Computed values

crystal	case	functional	remark	result
polar orthorhombic (space group No. 29) ZrO2 with Ge on 6.25% of cation sites and uncompensated V_O on 1.56% of the O sublattice	σ = 0, Zr30Ge2O63 SQS (one configuration), monodomain, direction 1 = longest axis, direction 3 = +P defined from the fluorite structure	hybrid DFT (HSE06)	not checked against measurements	piezoelectric constant e33 -1.46 C/m²; piezoelectric constant e31 -1.94 C/m²; piezoelectric constant e32 -1.71 C/m²; piezoelectric constant e15 -0.48 C/m²; piezoelectric constant e24 0.72 C/m²
wurtzite GaN with 2.08% Zn on the cation sublattice and 2.08% O on the anion sublattice	stress-free, Ga47ZnN47O SQS supercell, one configuration, monodomain	r²SCAN+rVV10	not checked against measurements	piezoelectric constant e33 0.80 C/m²; piezoelectric constant e31 -0.44 C/m²; piezoelectric constant e15 -0.31 C/m²; piezoelectric constant e31,f of a clamped film -0.64 C/m²